Calculated properties

Ca<sub>2</sub>Ga<sub>2</sub>Al (C2/m); r²SCAN; B<sub>0</sub>: 50 GPa
rhombohedral FI$_{2}$U (R3m); r2SCAN+rVV10; opposite-spin valence band edge below the VBM: 2.14 eV; absolute difference between majority- and minority-spin CBM energies: 0.65 eV
V<sub>3</sub>RhIr<sub>2</sub> (P4/mmm); r²SCAN; Rh-site V<sub>zz</sub>: 4.38 ×10²¹ V/m²; Rh-site field-gradient asymmetry parameter: 0.00
ordered Sr<sub>0.375</sub>Ca<sub>0.625</sub> (P4mm); r²SCAN; average Bader volume of Sr: 37.5 Å3; average Bader volume of Ca: 54.2 Å3
Ag2Au4Zn (Cmmm); HSE; computed bandgap: 0.00 eV
BaAg<sub>2</sub>Zn<sub>3</sub> (C2/m); r²SCAN; unscreened intraband plasma energy: 4.24 eV; lowest unscreened intraband plasma energy over electric-field directions: 2.20 eV; position of the lowest plasmon resonance: 8.23 eV; localised surface plasmon Q factor (−ε<sub>1</sub>/ε<sub>2</sub>) for 633 nm light: 0.92; total solar absorptance of an opaque surface: 29 %; visible light transmittance of a 10 nm film: 34 %
Ba<sub>4</sub>SnSb<sub>4</sub> (P4<sub>2</sub>/nmc); r2SCAN+rVV10; electron effective mass: 0.62 mₑ
Bi<sub>2</sub>ScGaO<sub>6</sub> (P2<sub>1</sub>/c); r2SCAN shifted to the HSE06 gap + SOC; direct absorption edge (α = 1 μm⁻¹): 3.46 eV; computed excess of the optical onset over the energy gap: 0.12 eV; direct absorption edge (α = 10 μm⁻¹): 3.67 eV; optical absorption coefficient for vertical transitions at a wavelength of 589 nm: 0.00 per μm; photovoltaic efficiency limit of a 0.5 μm film from direct optical transitions: 1.3 %